Calculated properties

Q: What does r²SCAN give for monoclinic VTiN in P2₁/c?
A: The L* value is 79, the CIELAB red-green coordinate a* is -1, the CIELAB b* is 1 and the chroma C* is 2.

Q: What does r²SCAN give for hexagonal SnTi₄C₂Te in P6̄m2?
A: The L* value is 73, the CIELAB red-green coordinate a* is -1, the CIELAB b* is 2 and the chroma C* is 2.

Task: estimate the r²SCAN result for MgZn in Pmma.
Answer: L* value 92, CIELAB red-green coordinate a* 3, CIELAB b* -2 and chroma C* 4

Q: What does r²SCAN give for monoclinic NiSbP in P2₁/c?
A: The L* value is 82, the CIELAB red-green coordinate a* is -1, the CIELAB b* is 0.00 and the chroma C* is 1.

Task: estimate the r²SCAN result for orthorhombic Ti₄N in Cmmm.
Answer: L* value 77, CIELAB red-green coordinate a* 0.00, CIELAB b* -1 and chroma C* 1

Q: What does r²SCAN give for rhombohedral CuPt₃ in R3̄m?
A: The L* value is 88, the CIELAB red-green coordinate a* is -1, the CIELAB b* is 4 and the chroma C* is 4.

Task: estimate the r²SCAN+rVV10 result for hexagonal francium phosphide in P6₃/mmc.
Answer: L* value 59, CIELAB red-green coordinate a* -4, CIELAB b* -3 and chroma C* 6

Q: What does r²SCAN give for orthorhombic In₈Mg₃La₃ in Immm?
A: The L* value is 82, the CIELAB red-green coordinate a* is 1, the CIELAB b* is -1 and the chroma C* is 2.

Task: estimate the r²SCAN result for tetragonal Zn₂TiSc in P4/mmm.
Answer: L* value 76, CIELAB red-green coordinate a* 0.00, CIELAB b* 1 and chroma C* 1

Q: What does r²SCAN+rVV10 give for rhombohedral ReThI in R3̄m?
A: The L* value is 68, the CIELAB red-green coordinate a* is -3, the CIELAB b* is 7 and the chroma C* is 8.

Task: estimate the r²SCAN result for orthorhombic AuAg in Pmma.
Answer: L* value 92, CIELAB red-green coordinate a* -3, CIELAB b* 28 and chroma C* 29

Q: What does r²SCAN give for tetragonal Al₅Y₄La in P4/mmm?
A: The L* value is 83, the CIELAB red-green coordinate a* is 1, the CIELAB b* is 1 and the chroma C* is 2.

Q: What does r²SCAN give for tetragonal Sn₃AlPt₄La₂ in P4̄m2?
A: The L* value is 74, the CIELAB red-green coordinate a* is -6, the CIELAB b* is 8 and the chroma C* is 10.

Task: estimate the r²SCAN result for hexagonal FeV₃Nb₂ in P6₃/mmc.
Answer: L* value 82, CIELAB red-green coordinate a* 0.00, CIELAB b* 2 and chroma C* 2

Task: estimate the r²SCAN result for monoclinic Zn₅Cu₂ in C2/c.
Answer: L* value 78, CIELAB red-green coordinate a* -4, CIELAB b* -10 and chroma C* 11

Task: estimate the r²SCAN result for Remeika phase Sn₁₃Rh₄La₃.
Answer: L* value 82, CIELAB red-green coordinate a* -3, CIELAB b* 4 and chroma C* 5